First-principles data

compound; space group; functional; remark; energy of mixing from Rh2AgCu3 and Ni2AgCu3 in the P4/mmm structure [meV/atom]
NiRh3Ag2Cu6; I4mm; HSE06; doubtful: it includes the strain energy of another functional's geometry; -40.80